Simulation summary

GGA-PBEsol predicts that the Al$_{2}$BP$_{2}$As (100) surface (space group I$\bar{4}$m2) (7.3-Å-thick slab) has a surface energy σ of 0.84 J/m².

GGA-PBEsol predicts that the (001) surface of Ac2Cu2O5 (space group C2/m) (9.8 Å film) has a surface energy σ of 1.35 J/m².